Calculated properties

| compound | symmetry | system | functional | remark | energy difference ΔE with respect to the I422 ordered configuration [meV per atom] |
|---|---|---|---|---|---|
| Ag2RbCsF6 | P4/mmm | P4/mmm chemical order, 33% hetero-pairs | LDA | doubtful | -2.250 |